Computed values

With PBE, we obtain for HfO2 (P42/nmc) (-1% biaxial strain in the (110) plane) a lattice strain perpendicular to the (110) planes of 0.389 %.

Calculations on ScInNAs (#156) with PBE yield an enthalpy of formation of -0.57 eV per atom.

With r²SCAN+D3(BJ), we obtain for In2ZnSiO6 (#87) a mean atomic volume of 10.2 Å^3/atom.

With PET-OMAD-S (machine-learned potential), we obtain for an ultrathin sheet of TaSnTiTe6 an enthalpy of formation of -0.31 eV per atom.

Calculations on MnRb2OF4 (#63) with PBE+U yield a max. atomic spin moment ms of 2.820 Bohr magnetons.

With r²SCAN, we obtain for TiZrHfSiO8 (#3) (ε_biax = +2% in the (100) plane, all other strains zero) a theoretical minimum direct band gap of 3.015 eV.

With SCAN, we obtain for bcc Fe (Im-3m) (+2.25% uniaxial strain along [110]) a D(EF) of 0.863 states/eV per atom, an average Fermi velocity of 4.095 10⁵ m/s, a spin polarization P close to the Fermi level of -52.91 % and a max. atomic spin moment ms of 2.546 Bohr magnetons. When unstrained Fe (bcc, Im-3m) is measured, the ordered moment is 2.2 μB (for Fe, 0 K, neutron diffraction).

Calculations on rutile (titanium(IV) oxide) (under biaxial strain of -1.2% in the (110) plane) with GFN1-xTB (tight binding) yield a conduction-band effective mass of 1.12 mₑ. When unstrained TiO2 (anatase, I41/amd) is measured, the electron mass is 1 m_e (smallest effective mass, slightly oxygen-deficient).